| formula | space group | theory | remark | energy relative to the Pna21 structure [meV/atom] |
|---|---|---|---|---|
| chalcopyrite MgSiN2 | I-42d | PBEsol | - | 28.47 |
| Li3CuF6 | R-3 | LAK | doubtful: it includes the strain energy of another functional's geometry | 6.33 |
| ZnSiN2 | P3m1 | PBE+D3 | doubtful: it includes the strain energy of another functional's geometry | 334.7 |
| ZnGeN2 | P2_1/c | PET-MAD-S 1.6 (machine-learned potential) | - | 83.63 |
| stishovite (SiO2) | P42/mnm | PBE | - | 194.9 |
| Sc2O3 | R-3c | rigid-ion Morse (force field) | - | -77.08 |
| ZnCl2 | I-42d | r2SCAN+D3(BJ) | doubtful: it includes the strain energy of another functional's geometry | -1.75 |
| MgSiSb2 | R-3m | PET-OMAD-S (machine-learned potential) | - | 39.38 |